Simulation summary

Crystal & Space group & System & Theory & Remark & Result \\
\hline
TiCr$_5$ & C2/m & (010) plane strained biaxially by -2.4% & PBEsol & - & lowest zone-centre optic mode frequency (negative when imaginary) 233.2 cm⁻¹ \\
ZnN$_6$ & C2 & +3% uniaxial deformation along [100], cell otherwise fixed & HSE06 & - & computed electronic band gap 5.00 eV \\
Rh$_4$Fe & I4/m & - & HSE06 & not the ground state & average volume per atom 13.5 Å³ per atom \\
MgAl2GeN4 & I-42m & - & PBEsol & - & G$_{Hill}$ 99.25 GPa; VRH-averaged elastic modulus E 251.8 GPa; elastic stiffness coefficient c$_{11}$ 264.3 GPa; elastic stiffness coefficient c$_{12}$ 131.1 GPa; elastic stiffness coefficient c$_{13}$ 151.2 GPa \\